Calculated properties

Formula, Space group, System, Method, Remark, Result
3C-SiC, F-43m, "phosphorus–vacancy complex (P(Si)–V(Si)), global-minimum configuration found for each charge state", DFT-HSE06, the spin is unsure; not checked against measurements, "ΔE^f (q = 0, hydrostatic, ΔV/V0 = -1.5%) -13 meV; ΔE^f (q = 0, hydrostatic, ΔV/V0 = +1.5%) -2 meV; strain-induced change in formation energy of the defect in charge state 0, most favourable orientation, (001) biaxial strain of -2% -92 meV; strain-induced change in formation energy of the defect in charge state 0, most favourable orientation, (001) biaxial strain of +2% -85 meV; formation enthalpy change of the defect in charge state 0 with uniaxial loading along [110] to -1% strain, preferred orientation -18 meV; formation enthalpy change of the defect in charge state 0 with uniaxial loading along [110] to +1% strain, preferred orientation -25 meV"
"Al(CH3)2Cl(ads) → Al(CH3)Cl(ads) + CH3(ads) on Al3Sc(111) (Al/Sc termination, Al precoverage 16.4 nm⁻²)", -, 1.16 nm² of surface per periodic cell, rev-vdW-DF2, this method missed its lab check on clean surfaces' barriers; the saddle has no imaginary mode on a rigid slab; the surface itself rearranges; it binds differently on the clean surface, "coverage-induced shift of the transition-state energy from its clean-surface value, both relative to the gas phase -0.23 eV"
β-Si3N4, -, "carbon–silicon complex (C(N)–Si(N)), charge -1, spin 1/2, on the N site with 3 Si at a mean 1.73 Å and the N site with 3 Si at a mean 1.73 Å, about C1 symmetry, nucleus: Si with 3 N at 1.74 to 1.79 Å and 1 C at 1.86 Å, 2.79 Å from the atom with the most spin", DFT-HSE06, this charge is never the stable one, net spin within the atom's Voronoi cell 0.070 electrons; s contribution to the site's PAW-sphere spin magnetisation 0.002 electrons; integrated p spin density inside the atomic PAW sphere 0.012 electrons; integrated d spin density inside the atomic PAW sphere 0.013 electrons
low quartz (SiO2), -, "silver-for-silicon substitution, spin magnetic moments of 1 and 0 μB in charge states -2 and -3, respectively, metastable in charge state -3", HISS, an unsure charge correction; such values missed their lab check, "reorganisation energy λ for q = -2, starting at the q = -3 equilibrium geometry 2.02 eV; reorganisation energy λ for q = -3, starting at the q = -2 equilibrium geometry 1.54 eV"
alpha-Al2O3, -, "lanthanum–zirconium complex (La(Al)–Zr(Al)), global-minimum configuration found for each charge state", DFT-HSE06, the supercell may bias an open shell's anisotropy; not checked against measurements, "lowest principal value of the elastic dipole tensor for q = -1, EF = E_VBM (positive = expansive) 38.0 eV; elastic dipole tensor, middle principal component, q = -1, EF at VBM, positive if the defect expands the lattice 58.5 eV; highest elastic dipole principal value for the defect with charge -1, Fermi level at the top of the valence band (expansion positive) 68.2 eV"
gaseous Mo(cod)(CO)2, -, "name: dicarbonyl(1,5-cyclooctadiene)molybdenum", binary-encounter-Bethe (BEB) theory on G0W0 levels//ωB97X-D3(BJ), not checked against measurements, maximum total electron-impact ionization cross section 35.4 Å²; incident electron energy at maximum ionization cross section 73 eV
InN, -, "molybdenum-for-indium substitution, defect charge +3, conc. 1E20 cm-3, w/o free-carrier scattering, directional avg.", HSE06 (partly with r2SCAN force constants) + T-matrix and Boltzmann transport, "the same calculation in r2SCAN missed its lab check on dopants that give free carriers; the defect's scattering is probably a little low; the change in the bonds probably reaches beyond the atoms calculated; from a small supercell, whose images affect the defect strongly", "κL (300 K, boundary MFP 20 nm) 8.72 W/mK; κL (300 K, boundary MFP 100 nm) 17.3 W/mK; κL (300 K, boundary MFP 1000 nm) 32.6 W/mK"
amorphous gallium-zinc oxide (1:5 Ga:Zn), -, "O atom (bonded to 1 Ga and 3 Zn; 3.96 Å from the defect) at interstitial H (charge -1; as a hydroxyl; nearest metals Zn at 2.5 Å, Zn at 2.5 Å, Zn at 3.3 Å, Zn at 3.4 Å and Zn at 3.6 Å)", LAK on r2SCAN geometries, "such values missed their lab check; a learned potential made the glass; it may ionize in a larger cell; metals trap two of the electrons, and in HSE06 such forms are almost never as stable as charge +1", ¹⁷O quadrupole coupling constant (C_Q) 2.70 MHz
wurtzite GaN, P63mc, "Fe on Ga's site next to interstitial Be, in its lowest form at each charge", DFT-HSE06, not checked against measurements, "E(1+/0) - E_VBM 3.07 eV; pressure coefficient of ε(+1/0) − EV 21 meV/GPa; pressure coefficient of the (+1/0) transition level relative to the conduction band, as depth below the CBM 18 meV/GPa"
polar orthorhombic (Pca21) Hf0.25Zr0.75O2 with Si on 6.25% of the cation sites, -, "stress-free, one quasi-random Zr23Hf7Si2O64 cell, uniform polarization reversal with oxygen crossing the cation planes, through Pbcm", r2SCAN+rVV10, not checked against measurements; a more distorted form of the stress-free polar phase is lower, "activation barrier for ferroelectric switching 167.1 meV per formula unit; energy offset of the reversed-polarization state from the starting state, without dopant migration -0.7 meV per formula unit; half the switched polarization along c 82.1 μC cm⁻²"
gaseous SiMe3(nBu), -, name: butyltrimethylsilane, G0W0@ωB97X-D3(BJ)//ωB97X-D3(BJ), not checked against measurements, "ionisation energy of occupied level 16, counted from the highest, degenerate levels grouped 20.5 eV; ionisation energy of occupied level 17, counted from the highest, degenerate levels grouped 22.0 eV; ionisation energy of occupied level 18, counted from the highest, degenerate levels grouped 22.7 eV; ionisation energy of occupied level 19, counted from the highest, degenerate levels grouped 23.3 eV; ionisation energy of occupied level 20, counted from the highest, degenerate levels grouped 25.1 eV"
the reaction Si2Cl6* → 2 SiCl3* on Co/Si-terminated CoSi(100) precovered with 20.5 Co per nm², -, 1.17 nm² cell, harmonic transition-state theory on rev-vdW-DF2, "this method missed its lab check on clean surfaces' barriers; it may split as it lands; the path may rise further; only an estimate, as no saddle converged; may be too fast, as any rise to the separated fragments isn't counted; further bonds break past the saddle", log10 of the forward rate constant in s⁻¹ at 200 °C 12.1; log10 of the forward rate constant in s⁻¹ at 300 °C 12.1; log10 of the forward rate constant in s⁻¹ at 400 °C 12.1
(100) face of bare copper, -, "ordered monolayer of the carboxylic acid C7HF5O2 (R-COOH → RCOO* + ½ H2, R = pentafluorophenyl), areal density 2.63 nm⁻², 1-molecule supercell", optB88-vdW on rev-vdW-DF2 geometries, not checked against measurements, "ΔE_rxn per molecule (vs uncoated surface + gas, negative if favourable) -1.64 eV"
"AlN(10-10), with one F on each top Al and one H on each top N", -, "recoil ejection of Al from the surface, kick along the outward normal to the Al atom, which has 4 Al-N bonds to the surface and lies 2.45 Å below the highest atom, 0.93 nm² cell at 0 K, one trajectory after a recoil of 23.61 eV", r2SCAN molecular dynamics, -, ΔE_pot(t = 35.61 fs) 12.33 eV; ΔE_pot(t = 43.07 fs) 13.45 eV; ΔE_pot(t = 50.5 fs) 13.87 eV; ΔE_pot(t = 59.88 fs) 14.70 eV; ΔE_pot(t = 68.67 fs) 14.84 eV; ΔE_pot(t = 79.17 fs) 15.09 eV
V_As close to the interface of Al2O3 and As-terminated In0.5Ga0.5As(001), -, "d = 1.1 Å into In0.5Ga0.5As, interface 1: upper As-term. In0.5Ga0.5As(001)/Al2O3", TASK, one site in one model; shallow levels aren't counted, thermodynamically stable charge state for all Fermi levels in the In0.5Ga0.5As gap 1 e
amorphous gallium-zinc oxide (2:1 Ga:Zn), -, "O atom (bonded to 2 Ga and 1 Zn; 3.67 Å from the defect) at interstitial H (charge +1; as a hydroxyl; nearest metals Zn at 2.4 Å, Ga at 2.5 Å, Ga at 2.8 Å, Ga at 2.8 Å and Ga at 2.9 Å)", DFT-r2SCAN, such values missed their lab check; a learned potential made the glass; includes a lasting rearrangement of the glass, ¹⁷O quadrupole coupling constant (C_Q) -5.21 MHz; ηQ 0.59